Computed values

Compound	Symmetry	Method	Remark	Result
Cd3Se4TeZn2	No. 44	r2SCAN and r2SCAN+rVV10	signs depend on the cell's orientation	ionic contribution to the Pockels coefficient r42 0.37 pm/V; ionic contribution to the Pockels coefficient r23 0.45 pm/V; ionic contribution to the Pockels coefficient r51 -0.55 pm/V; ionic contribution to the Pockels coefficient r13 -0.35 pm/V; ionic contribution to the Pockels coefficient r33 0.18 pm/V
SrCaZnAsP	Cmc21	r2SCAN meta-GGA	signs depend on the cell's orientation	ionic contribution to the Pockels coefficient r23 -0.60 pm/V; ionic contribution to the Pockels coefficient r13 -0.55 pm/V; ionic contribution to the Pockels coefficient r33 1.08 pm/V; ionic contribution to the Pockels coefficient r42 0.09 pm/V; ionic contribution to the Pockels coefficient r51 -0.04 pm/V
24R-SiC	R3m	r2SCAN meta-GGA	signs depend on the cell's orientation	ionic contribution to the Pockels coefficient r33 0.64 pm/V; ionic contribution to the Pockels coefficient r13 -0.25 pm/V; ionic contribution to the Pockels coefficient r51 -0.24 pm/V; ionic contribution to the Pockels coefficient r22 -0.08 pm/V
lithium niobium oxide LiNb3O8	No. 8	r2SCAN meta-GGA	signs depend on the cell's orientation	ionic contribution to the Pockels coefficient r62 -11.0 pm/V; ionic contribution to the Pockels coefficient r42 5.10 pm/V; ionic contribution to the Pockels coefficient r11 -3.11 pm/V; ionic contribution to the Pockels coefficient r33 4.39 pm/V; ionic contribution to the Pockels coefficient r51 -2.50 pm/V; ionic contribution to the Pockels coefficient r21 -2.02 pm/V
cadmium beryllium telluride Cd3BeTe4	No. 121	r2SCAN and r2SCAN+rVV10	signs depend on the cell's orientation	ionic contribution to the Pockels coefficient r41 0.77 pm/V; ionic contribution to the Pockels coefficient r63 0.80 pm/V